Relaxed structures from a DFT study of an O vacancy near the interface of SiO2 on Si(111)

They can include metastable forms and reference structures, such as a clean host or a free molecule. Learned potentials proposed many of the starting structures, and made any amorphous part.

A periodic cell (H6O84Si182, charge +2), relaxed in r2SCAN:
272
Lattice="11.5491 0 0 0 13.3358 0 -0.2515 0.7446 30.4363" pbc="T T T"
Si 9.544 3.623 0.531
Si 7.604 0.194 0.607
Si 11.432 0.281 0.651
Si 3.781 0.385 0.718
Si 1.976 3.44 0.667
Si 0.038 6.89 0.711
Si 3.759 6.923 0.702
Si 9.583 10.248 0.654
Si 1.855 10.265 0.69
Si 5.605 10.324 0.71
Si 5.686 3.598 0.773
Si 7.619 6.844 0.831
Si 7.659 2.457 1.369
Si 11.48 2.51 1.401
Si 7.6 9.159 1.358
Si 1.856 12.519 1.395
Si 1.915 5.703 1.464
Si 9.625 5.801 1.474
Si 3.752 9.141 1.517
Si 11.502 9.131 1.474
Si 5.678 12.529 1.496
Si 9.546 12.469 1.451
Si 5.668 5.809 1.568
Si 3.841 2.497 1.708
Si 7.617 9.149 3.749
Si 7.645 2.465 3.757
Si 11.475 2.492 3.781
Si 1.873 5.762 3.828
Si 9.586 5.796 3.825
Si 11.476 9.134 3.821
Si 1.847 12.494 3.773
Si 5.686 12.497 3.844
Si 9.543 12.476 3.804
Si 5.682 5.811 3.896
Si 3.768 9.139 3.856
Si 3.789 2.48 3.999
Si 1.829 1.359 4.636
Si 9.563 1.369 4.591
Si 7.646 4.688 4.59
Si 11.496 4.687 4.64
Si 1.85 8.005 4.609
Si 9.541 8.036 4.594
Si 5.714 8.051 4.628
Si 3.76 11.379 4.619
Si 7.623 11.361 4.594
Si 11.482 11.371 4.589
Si 5.748 1.367 4.659
Si 3.782 4.71 4.718
Si 7.638 4.694 6.949
Si 11.471 11.367 6.948
Si 1.83 1.355 6.993
Si 5.723 1.359 7
Si 9.552 1.366 6.955
Si 3.777 4.7 7.045
Si 11.485 4.691 6.99
Si 1.849 8.016 6.96
Si 5.71 8.043 6.982
Si 9.544 8.031 6.962
Si 3.763 11.37 6.978
Si 7.626 11.357 6.955
Si 1.837 10.243 7.748
Si 7.645 0.239 7.765
Si 11.459 0.243 7.777
Si 3.778 0.261 7.774
Si 1.851 3.577 7.8
Si 5.729 3.588 7.77
Si 9.555 3.587 7.761
Si 3.783 6.934 7.778
Si 7.629 6.916 7.769
Si 11.478 6.923 7.764
Si 5.702 10.268 7.769
Si 9.557 10.257 7.76
Si 3.77 0.261 10.138
Si 1.849 3.578 10.15
Si 5.729 3.584 10.114
Si 9.549 3.593 10.114
Si -0.063 6.923 10.122
Si 3.779 6.921 10.123
Si 7.623 6.915 10.131
Si 1.824 10.235 10.102
Si 5.7 10.262 10.126
Si 9.553 10.258 10.125
Si 7.628 13.573 10.115
Si 11.449 13.577 10.134
Si -0.091 2.472 10.912
Si 3.808 2.502 10.915
Si 7.648 2.456 10.909
Si 1.865 5.807 10.928
Si 5.694 5.796 10.923
Si 9.567 5.823 10.907
Si 7.636 9.148 10.908
Si 3.765 9.15 10.883
Si 1.838 12.456 10.884
Si 5.702 12.485 10.928
Si -0.089 9.133 10.953
Si 9.53 12.474 10.959
Si 3.752 9.145 13.22
Si 1.823 12.44 13.226
Si 7.655 2.447 13.259
Si -0.096 2.471 13.258
Si 3.821 2.524 13.267
Si 1.873 5.803 13.289
Si 5.682 5.78 13.281
Si 9.581 5.832 13.257
Si -0.108 9.123 13.33
Si 7.637 9.14 13.262
Si 5.688 12.487 13.288
Si 9.496 12.483 13.329
Si 1.885 1.362 13.871
Si 7.668 4.689 13.958
Si 5.692 8.035 13.951
Si 3.761 11.353 14.031
Si 5.727 1.385 14.089
Si -0.054 4.694 14.053
Si 1.864 8.028 14.072
Si 7.576 11.337 14.131
Si 11.43 11.37 14.069
Si 9.562 1.372 14.167
Si 3.77 4.717 14.212
Si 9.511 8.018 14.177
Si 1.918 1.337 16.154
Si 7.691 4.654 16.268
Si 5.675 8.025 16.261
Si 5.725 1.383 16.45
Si -0.028 4.707 16.399
Si 1.862 8.03 16.423
Si 3.714 11.341 16.374
Si 11.358 11.372 16.417
Si 7.508 11.3 16.51
Si 9.57 1.387 16.571
Si 9.47 7.971 16.587
Si 3.763 4.72 16.655
Si 1.747 10.277 17.117
Si 0.063 13.621 17.104
Si 3.786 13.572 17.078
Si 1.811 3.442 17.193
Si 5.809 3.636 17.192
Si 7.448 6.799 17.179
Si -0.045 6.926 17.213
Si 7.61 13.543 17.245
Si 9.615 3.676 17.282
Si 3.846 7.047 17.326
Si 5.538 10.142 17.267
Si 9.458 10.232 17.309
H 3.711 13.577 18.557
O 6.902 6.482 18.718
O 1.615 10.335 18.741
O 0.519 13.781 18.684
O 1.527 2.976 18.76
O 6.164 3.876 18.788
O 9.737 3.927 18.91
O 4.133 7.451 18.917
O 5.24 9.86 18.881
O 7.45 13.435 18.875
O 9.44 10.267 18.954
Si 0.173 6.84 19.548
Si 1.176 1.623 19.596
Si 6.562 5.189 19.671
H 1.22 5.86 19.915
Si 4.532 8.74 19.861
O 10.254 6.298 20.069
O 0.591 8.315 20.132
Si 9.524 4.845 20.248
Si 1.602 9.595 20.176
O 2.503 1.059 20.313
Si 8.123 12.979 20.28
Si 8.852 10.736 20.407
O 9.454 0.552 20.466
O 7.93 4.934 20.482
O 3.134 9.216 20.514
O 0.093 1.942 20.738
O 5.296 5.401 20.659
O 7.819 9.62 20.963
O 5.527 8.504 21.131
O 1.126 10.687 21.252
Si 10.622 0.945 21.506
O 4.78 1.248 21.5
O 10.066 10.735 21.468
O 7.114 13.364 21.466
O 10.132 4.187 21.564
Si 3.193 1.405 21.727
Si 6.656 9.278 22.032
O -0.154 12.94 21.958
Si -0.111 11.328 22.055
O 2.814 2.92 22.169
Si 5.198 5.541 22.273
Si 6.036 0.767 22.387
O 6.644 6.145 22.643
O 1.375 6.745 22.586
O 10.073 1.835 22.749
O 3.944 6.466 22.744
O 6.109 10.663 22.664
Si 10.5 3.404 22.915
O 2.663 13.746 22.899
O 5.16 4.122 23.043
H 0.57 7.104 22.966
O 6.688 2.017 23.167
O 0.512 3.501 23.189
O 7.19 8.468 23.352
Si 2.061 3.392 23.535
O 5.529 13.058 23.492
Si 2.567 6.333 23.61
O 0.011 10.877 23.585
Si 6.075 3.233 24.03
Si 7.055 6.966 23.954
Si 5.961 11.59 23.973
O 2.547 4.801 24.102
O 9.824 4.112 24.185
Si 2.251 0.707 24.448
O 8.424 6.364 24.608
O 2.341 2.298 24.69
O 7.3 4.029 24.691
O 0.718 13.615 24.674
O 4.782 11.065 24.929
O 7.314 11.698 24.874
H 9.825 13.072 24.857
Si 8.665 4.801 25.042
O 5.821 6.74 25.006
O 2.366 7.169 24.993
Si 0.69 10.595 25.008
O 2.271 10.877 25.026
O 5.131 2.729 25.252
O 0.544 9.028 25.321
O 3.246 13.26 25.451
Si 11.069 13.075 25.621
Si 3.494 11.679 25.68
Si 1.465 7.944 26.085
O -0.023 11.574 26.081
Si 7.536 11.978 26.454
O 9.037 4.677 26.616
Si 5.727 6.282 26.563
Si 5.102 3.211 26.799
O 7.543 13.557 26.801
O 10.893 0.679 26.915
O 5.748 4.697 26.852
O 8.935 11.294 26.9
O 0.355 7.115 26.956
O 4.371 6.806 27.238
O 7.048 6.96 27.163
O 2.472 8.6 27.18
O 6.359 11.307 27.311
O 3.721 11.459 27.271
O 3.636 3.251 27.468
O 5.942 2.157 27.682
O 8.51 2.412 27.833
O 10.938 3.197 27.793
O 10.633 9.361 27.797
Si 7.314 1.358 27.923
O 1.545 1.759 27.896
Si 9.413 3.735 27.874
Si -0.058 1.686 28.006
Si 3.772 8.087 27.993
O 4.908 9.23 28.024
Si 5.014 10.84 28.026
O 9.48 7.034 28.099
Si 10.916 7.773 28.062
Si 9.304 10.253 28.072
O 8.062 9.214 28.22
Si 7.974 7.6 28.276
Si 2.707 2.615 28.612
O 9.215 4.462 29.32
O 7.29 0.719 29.414
O 11.061 1.097 29.455
O 2.041 3.813 29.517
O 0.032 7.601 29.524
O 3.392 7.675 29.505
O 9.457 11.081 29.454
O 3.532 1.57 29.561
H 1.621 10.95 29.636
O 5.072 11.337 29.555
H 5.276 4.367 29.728
O 7.284 7.213 29.673

A periodic cell (H6O84Si182), relaxed in r2SCAN:
272
Lattice="11.5491 0 0 0 13.3358 0 -0.2515 0.7446 30.4363" pbc="T T T"
Si 9.551 3.624 0.547
Si 7.612 0.197 0.625
Si 11.441 0.284 0.67
Si 3.791 0.387 0.737
Si 1.981 3.448 0.686
Si 0.04 6.895 0.726
Si 3.765 6.928 0.72
Si 1.861 10.268 0.708
Si 5.613 10.323 0.728
Si 9.587 10.251 0.672
Si 5.686 3.598 0.791
Si 7.623 6.849 0.845
Si 7.655 2.458 1.375
Si 11.478 2.511 1.407
Si 7.597 9.158 1.364
Si 1.857 12.521 1.402
Si 1.908 5.708 1.465
Si 9.618 5.803 1.478
Si 3.752 9.141 1.527
Si 11.498 9.132 1.48
Si 5.677 12.525 1.499
Si 9.544 12.47 1.456
Si 5.665 5.81 1.572
Si 3.831 2.494 1.718
Si 7.65 2.468 3.768
Si 11.481 2.494 3.792
Si 1.879 5.766 3.835
Si 9.591 5.798 3.834
Si 11.481 9.137 3.832
Si 7.621 9.151 3.761
Si 1.853 12.497 3.785
Si 9.55 12.478 3.814
Si 5.688 5.813 3.905
Si 3.773 9.143 3.868
Si 5.693 12.499 3.852
Si 3.797 2.483 4.013
Si 1.829 1.361 4.638
Si 9.562 1.369 4.593
Si 7.645 4.69 4.592
Si 11.495 4.689 4.642
Si 1.849 8.006 4.61
Si 9.54 8.036 4.595
Si 5.713 8.05 4.631
Si 3.761 11.38 4.622
Si 7.623 11.363 4.596
Si 11.481 11.372 4.592
Si 5.746 1.367 4.663
Si 3.78 4.71 4.719
Si 1.836 1.358 7
Si 5.73 1.361 7.008
Si 9.557 1.369 6.961
Si -0.059 4.694 6.995
Si 3.782 4.704 7.05
Si 7.643 4.697 6.955
Si 1.855 8.019 6.966
Si 5.714 8.046 6.988
Si 9.55 8.034 6.967
Si 3.77 11.374 6.985
Si 7.632 11.36 6.961
Si 11.477 11.37 6.955
Si 1.838 10.244 7.746
Si 7.645 0.24 7.765
Si 11.46 0.244 7.777
Si 3.779 0.262 7.776
Si 1.851 3.579 7.799
Si 5.728 3.589 7.77
Si 9.555 3.588 7.76
Si 3.783 6.934 7.779
Si 7.629 6.917 7.767
Si 11.478 6.923 7.763
Si 5.703 10.268 7.769
Si 9.557 10.257 7.76
Si 3.777 0.264 10.142
Si 5.734 3.587 10.117
Si 9.555 3.595 10.116
Si -0.058 6.926 10.125
Si 3.784 6.924 10.127
Si 7.629 6.918 10.134
Si 1.831 10.238 10.103
Si 5.706 10.265 10.129
Si 9.559 10.261 10.129
Si 7.634 13.577 10.119
Si 11.455 13.58 10.138
Si 1.855 3.582 10.152
Si -0.09 2.473 10.909
Si 3.807 2.503 10.913
Si 7.648 2.457 10.905
Si 1.865 5.808 10.925
Si 5.695 5.798 10.919
Si 9.567 5.824 10.905
Si -0.087 9.134 10.949
Si 7.636 9.149 10.905
Si 3.766 9.151 10.88
Si 1.839 12.457 10.88
Si 5.703 12.486 10.926
Si 9.531 12.476 10.956
Si 3.759 9.149 13.221
Si 1.831 12.444 13.226
Si -0.089 2.474 13.258
Si 3.827 2.526 13.269
Si 7.662 2.452 13.26
Si 1.879 5.807 13.29
Si 5.689 5.785 13.28
Si 9.586 5.834 13.259
Si -0.1 9.128 13.329
Si 7.642 9.145 13.264
Si 5.695 12.49 13.29
Si 9.504 12.485 13.329
Si 1.885 1.364 13.865
Si 5.692 8.036 13.946
Si -0.054 4.695 14.048
Si 7.667 4.69 13.953
Si 3.762 11.355 14.026
Si 5.727 1.387 14.08
Si 1.864 8.03 14.064
Si 7.578 11.339 14.124
Si 11.431 11.372 14.06
Si 9.561 1.373 14.158
Si 3.771 4.718 14.202
Si 9.512 8.02 14.167
Si 1.923 1.343 16.15
Si 7.698 4.662 16.267
Si 5.685 8.031 16.261
Si 5.734 1.388 16.445
Si -0.022 4.707 16.399
Si 1.875 8.036 16.42
Si 3.723 11.344 16.374
Si 11.37 11.376 16.413
Si 7.519 11.304 16.511
Si 9.579 1.389 16.569
Si 9.477 7.978 16.583
Si 3.773 4.724 16.652
Si 1.748 10.278 17.104
Si 0.06 13.625 17.093
Si 3.787 13.577 17.063
Si 1.815 3.445 17.181
Si 5.807 3.638 17.181
Si 7.45 6.801 17.167
Si -0.043 6.928 17.195
Si 7.61 13.547 17.232
Si 9.612 3.673 17.268
Si 3.847 7.046 17.315
Si 5.54 10.146 17.256
Si 9.462 10.235 17.296
H 3.712 13.586 18.543
O 6.907 6.487 18.717
O 1.618 10.333 18.737
O 0.519 13.782 18.681
O 1.539 2.977 18.758
O 6.162 3.877 18.786
O 9.736 3.923 18.905
O 4.133 7.452 18.914
O 5.246 9.864 18.881
O 7.454 13.45 18.873
O 9.448 10.268 18.952
Si 0.172 6.84 19.525
Si 1.181 1.624 19.582
Si 6.565 5.191 19.658
Si 4.534 8.742 19.849
H 1.215 5.86 19.906
O 10.257 6.296 20.066
O 0.596 8.308 20.132
Si 9.524 4.844 20.234
Si 1.605 9.59 20.164
O 2.503 1.057 20.316
Si 8.124 12.983 20.269
Si 8.854 10.739 20.395
O 9.46 0.549 20.473
O 7.931 4.935 20.48
O 3.138 9.217 20.515
O 0.104 1.942 20.737
O 5.304 5.402 20.66
O 7.825 9.624 20.965
O 5.527 8.508 21.13
O 1.125 10.677 21.248
Si 10.634 0.944 21.501
O 4.781 1.253 21.506
O 10.061 10.746 21.471
O 7.119 13.37 21.465
O 10.128 4.185 21.558
Si 3.193 1.406 21.725
Si 6.658 9.278 22.027
Si -0.108 11.326 22.048
O -0.142 12.939 21.959
O 2.815 2.921 22.172
Si 5.207 5.538 22.27
Si 6.042 0.769 22.385
O 1.39 6.746 22.588
O 10.087 1.834 22.748
O 6.651 6.139 22.65
O 6.117 10.661 22.67
O 3.955 6.464 22.753
Si 10.501 3.407 22.907
O 2.668 13.749 22.902
O 5.164 4.119 23.044
H 0.585 7.113 22.958
O 6.689 2.016 23.175
O 0.513 3.517 23.188
O 7.192 8.465 23.35
Si 2.06 3.395 23.534
O 5.535 13.057 23.49
Si 2.576 6.333 23.616
O 0.017 10.875 23.58
Si 6.075 3.233 24.037
Si 7.058 6.966 23.958
Si 5.968 11.591 23.976
O 2.553 4.8 24.105
O 9.82 4.11 24.179
Si 2.254 0.708 24.45
O 8.428 6.363 24.612
O 2.335 2.3 24.689
O 7.302 4.028 24.698
O 0.724 13.611 24.678
O 4.785 11.068 24.928
O 7.317 11.703 24.881
H 9.831 13.08 24.867
Si 8.669 4.799 25.047
O 5.824 6.743 25.012
O 2.369 7.166 24.999
Si 0.695 10.597 25.005
O 2.276 10.887 25.026
O 5.129 2.733 25.257
O 0.557 9.029 25.316
O 3.253 13.265 25.452
Si 11.075 13.077 25.631
Si 3.5 11.683 25.685
Si 1.469 7.945 26.092
O -0.022 11.571 26.079
Si 7.538 11.983 26.464
O 9.048 4.676 26.617
Si 5.729 6.284 26.571
Si 5.1 3.211 26.809
O 7.545 13.562 26.806
O 10.908 0.677 26.925
O 5.747 4.697 26.851
O 8.938 11.3 26.906
O 0.353 7.121 26.958
O 4.371 6.809 27.24
O 7.052 6.956 27.167
O 2.476 8.6 27.183
O 6.357 11.312 27.311
O 3.726 11.463 27.274
O 3.636 3.251 27.476
O 5.945 2.156 27.683
O 8.51 2.417 27.821
O 10.941 3.194 27.792
O 10.631 9.364 27.792
Si 7.318 1.361 27.936
O 1.552 1.764 27.903
Si 9.418 3.737 27.885
Si -0.05 1.687 28.023
Si 3.775 8.089 28.005
O 4.912 9.232 28.007
Si 5.017 10.841 28.037
O 9.479 7.038 28.098
Si 10.916 7.777 28.073
Si 9.303 10.255 28.082
O 8.06 9.215 28.205
Si 7.974 7.602 28.285
Si 2.711 2.618 28.634
O 9.217 4.46 29.325
O 7.3 0.725 29.421
O 11.065 1.098 29.465
O 2.042 3.818 29.526
O 0.03 7.608 29.529
O 3.401 7.686 29.513
O 9.453 11.077 29.461
O 3.538 1.569 29.569
O 5.075 11.328 29.562
H 5.276 4.368 29.744
O 7.282 7.224 29.678
H 1.63 10.949 29.653

A periodic cell (H6O84Si182), relaxed in HSE06:
272
Lattice="11.5491 0 0 0 13.3358 0 -0.2515 0.7446 30.4363" pbc="T T T"
Si 7.607 0.207 0.645
Si 9.554 3.62 0.553
Si 11.444 0.285 0.688
Si 1.983 3.453 0.707
Si 0.035 6.9 0.738
Si 3.764 6.93 0.728
Si 9.581 10.249 0.691
Si 1.854 10.275 0.736
Si 5.602 10.325 0.74
Si 3.789 0.393 0.762
Si 5.687 3.601 0.821
Si 7.622 6.854 0.866
Si 7.657 2.464 1.397
Si 11.479 2.512 1.423
Si 7.589 9.163 1.384
Si 1.856 12.525 1.428
Si 1.905 5.714 1.474
Si 9.616 5.8 1.488
Si 3.745 9.142 1.541
Si 11.493 9.135 1.5
Si 5.674 12.527 1.513
Si 9.541 12.473 1.464
Si 5.663 5.815 1.587
Si 3.83 2.499 1.741
Si 7.649 2.471 3.784
Si 11.478 2.497 3.804
Si 1.875 5.771 3.843
Si 9.589 5.799 3.843
Si 11.476 9.139 3.848
Si 7.615 9.155 3.776
Si 1.849 12.5 3.803
Si 9.546 12.482 3.822
Si 5.683 5.818 3.918
Si 3.769 9.144 3.881
Si 5.689 12.501 3.863
Si 3.792 2.486 4.032
Si 9.56 1.371 4.603
Si 7.641 4.694 4.601
Si 11.492 4.692 4.649
Si 1.845 8.008 4.62
Si 9.535 8.036 4.603
Si 5.708 8.054 4.643
Si 3.758 11.382 4.632
Si 7.619 11.367 4.605
Si 11.476 11.375 4.602
Si 1.825 1.364 4.652
Si 5.743 1.369 4.672
Si 3.776 4.715 4.728
Si 1.83 1.361 7.008
Si 5.725 1.363 7.013
Si 9.553 1.371 6.967
Si 7.638 4.701 6.96
Si 11.486 4.697 7
Si 1.849 8.021 6.972
Si 5.709 8.049 6.996
Si 9.543 8.035 6.972
Si 3.765 11.377 6.992
Si 7.627 11.363 6.966
Si 11.47 11.373 6.96
Si 3.776 4.708 7.055
Si 1.832 10.247 7.748
Si 7.641 0.243 7.768
Si 11.454 0.247 7.782
Si 3.773 0.265 7.778
Si 1.846 3.582 7.801
Si 5.722 3.592 7.769
Si 9.55 3.591 7.761
Si 3.777 6.938 7.782
Si 7.623 6.919 7.771
Si 11.472 6.926 7.766
Si 5.698 10.272 7.772
Si 9.551 10.259 7.761
Si 3.77 0.267 10.141
Si 5.728 3.59 10.114
Si 9.548 3.599 10.114
Si -0.066 6.928 10.124
Si 3.777 6.927 10.126
Si 7.622 6.921 10.133
Si 1.823 10.241 10.102
Si 5.7 10.269 10.129
Si 9.553 10.263 10.126
Si 7.628 13.579 10.117
Si 11.448 13.582 10.138
Si 1.849 3.584 10.151
Si 3.802 2.506 10.908
Si 7.641 2.46 10.9
Si 11.452 2.477 10.902
Si 1.858 5.81 10.92
Si 5.688 5.8 10.914
Si 9.56 5.826 10.902
Si 11.455 9.136 10.945
Si 3.759 9.154 10.875
Si 7.63 9.151 10.9
Si 1.833 12.459 10.876
Si 5.696 12.489 10.921
Si 9.524 12.477 10.95
Si -0.097 2.477 13.248
Si 3.75 9.151 13.212
Si 1.822 12.446 13.219
Si 3.822 2.529 13.261
Si 7.654 2.455 13.251
Si 1.87 5.808 13.28
Si 5.681 5.787 13.272
Si 9.578 5.837 13.253
Si -0.109 9.13 13.322
Si 7.634 9.146 13.255
Si 5.687 12.494 13.282
Si 9.496 12.487 13.319
Si 1.878 1.368 13.848
Si 7.657 4.692 13.942
Si 5.684 8.038 13.932
Si -0.062 4.697 14.037
Si 3.754 11.357 14.014
Si 11.422 11.374 14.05
Si 5.721 1.39 14.073
Si 9.554 1.375 14.143
Si 1.855 8.03 14.05
Si 7.569 11.342 14.109
Si 3.762 4.721 14.191
Si 9.504 8.022 14.159
Si 1.919 1.347 16.13
Si 5.676 8.033 16.244
Si 7.686 4.663 16.254
Si 5.728 1.392 16.437
Si -0.03 4.708 16.385
Si 1.865 8.036 16.402
Si 3.713 11.346 16.358
Si 11.359 11.378 16.401
Si 9.573 1.392 16.548
Si 7.508 11.307 16.489
Si 3.763 4.73 16.634
Si 9.466 7.979 16.57
Si 3.779 13.579 17.044
Si 1.738 10.277 17.083
Si 0.056 13.629 17.07
Si 1.808 3.446 17.166
Si 5.795 3.644 17.17
Si 9.602 3.676 17.248
Si 7.438 6.801 17.152
Si -0.053 6.929 17.181
Si 5.532 10.149 17.235
Si 7.607 13.548 17.215
Si 3.839 7.052 17.298
Si 9.446 10.238 17.281
H 3.698 13.588 18.522
O 1.537 2.974 18.741
O 6.893 6.486 18.698
O 1.612 10.322 18.713
O 0.52 13.788 18.654
O 6.137 3.89 18.774
O 9.722 3.927 18.881
O 4.13 7.463 18.893
O 5.245 9.867 18.857
O 9.416 10.276 18.933
O 7.466 13.441 18.853
Si 0.174 6.835 19.51
Si 1.181 1.621 19.562
Si 6.554 5.197 19.647
Si 4.535 8.751 19.829
H 1.222 5.859 19.883
O 10.267 6.282 20.056
O 0.603 8.301 20.112
Si 1.605 9.586 20.14
Si 9.517 4.839 20.214
O 2.504 1.06 20.297
Si 8.119 12.986 20.258
Si 8.847 10.742 20.384
O 9.454 0.544 20.467
O 7.926 4.946 20.454
O 3.139 9.225 20.49
O 0.104 1.923 20.718
O 5.308 5.402 20.667
O 7.815 9.638 20.963
O 5.524 8.52 21.113
O 1.12 10.675 21.218
O 10.062 10.734 21.447
O 7.106 13.381 21.441
Si 10.633 0.932 21.487
O 4.769 1.243 21.507
O 10.101 4.165 21.536
Si 3.183 1.401 21.713
O -0.155 12.923 21.946
Si 6.658 9.269 22.022
Si -0.11 11.311 22.028
O 2.804 2.913 22.16
Si 5.208 5.525 22.278
Si 6.032 0.759 22.378
O 1.404 6.761 22.586
O 10.094 1.823 22.733
O 6.65 6.117 22.664
O 6.115 10.632 22.699
O 3.962 6.45 22.773
Si 10.49 3.399 22.885
O 2.648 13.746 22.886
O 5.165 4.105 23.046
H 0.606 7.142 22.952
O 6.669 1.998 23.186
O 0.5 3.529 23.153
O 7.211 8.44 23.324
Si 2.041 3.39 23.513
O 5.537 13.034 23.472
Si 2.573 6.326 23.619
O 0.03 10.848 23.553
Si 6.069 3.221 24.046
Si 7.069 6.955 23.958
Si 5.961 11.579 23.989
O 2.533 4.79 24.088
O 9.811 4.092 24.161
Si 2.236 0.702 24.432
O 8.431 6.341 24.614
O 2.302 2.293 24.667
O 7.302 4.007 24.703
O 0.715 13.59 24.671
O 4.77 11.072 24.936
O 7.299 11.703 24.904
H 9.815 13.117 24.895
Si 8.671 4.777 25.045
O 5.844 6.766 25.023
O 2.35 7.142 25.009
Si 0.688 10.585 24.989
O 2.263 10.889 25.04
O 5.121 2.74 25.27
O 0.559 9.019 25.307
O 3.241 13.267 25.432
Si 11.073 13.071 25.636
Si 3.487 11.691 25.687
O -0.054 11.55 26.048
Si 1.456 7.933 26.096
Si 7.518 11.982 26.487
O 9.062 4.649 26.611
Si 5.731 6.297 26.576
Si 5.099 3.225 26.819
O 5.735 4.712 26.845
O 7.52 13.557 26.833
O 8.916 11.305 26.933
O 0.335 7.126 26.967
O 10.954 13.984 26.95
O 4.375 6.824 27.241
O 7.051 6.95 27.192
O 2.459 8.58 27.191
O 6.337 11.311 27.328
O 3.714 11.489 27.278
O 3.646 3.26 27.505
O 5.957 2.182 27.689
O 8.523 2.399 27.822
O 10.947 3.174 27.793
O 10.615 9.365 27.799
O 1.568 1.774 27.929
Si 9.428 3.718 27.886
Si 7.314 1.368 27.951
Si -0.03 1.676 28.041
Si 3.763 8.09 28.011
O 4.876 9.249 28.01
Si 4.992 10.853 28.048
O 9.473 7.039 28.116
Si 10.905 7.783 28.085
Si 9.289 10.253 28.097
O 8.051 9.212 28.212
Si 7.971 7.604 28.303
Si 2.721 2.63 28.661
O 9.228 4.433 29.331
O 7.289 0.755 29.443
O 11.087 1.1 29.485
O 0.014 7.623 29.542
O 3.408 7.685 29.522
O 9.444 11.058 29.482
O 3.539 1.58 29.6
O 2.051 3.827 29.551
O 5.057 11.325 29.576
O 7.287 7.237 29.7
H 1.62 10.965 29.682
H 5.28 4.367 29.776
